{"compound": "wurtzite ZnO", "space_group": "P63mc", "system": "Na on Zn's site next to Na on Zn's site, charge -1, spin 1/2, about Cs symmetry, nucleus: Na with 4 O at 2.15 to 2.25 Å, part of the defect, 2.25 Å from the atom with the most spin", "method": "PBEsol on HSE06 geometries", "remark": "another electronic state than HSE06's", "e²qQ/h for ²³Na [MHz]": 2.90, "Voronoi spin population of the atom [electrons]": 0.004}